Simulation summary

Within ωB97X-D3(BJ), the transition state of the gas-phase ligand exchange PtCl2(CO)2 + SiF4 → PtClF(CO)2 + SiClF3 (singlet path) is found to have a r(Pt–Cl) for the bond being broken of 2.63 Å, an order of the breaking platinum-chlorine bond from Mayer analysis of 0.33, a r(Si–F) for the bond being broken of 1.77 Å, an order of the breaking silicon-fluorine bond from Mayer analysis of 0.73, a length of the developing platinum–fluorine bond of 2.20 Å and a MBO of the forming Pt–F bond of 0.22.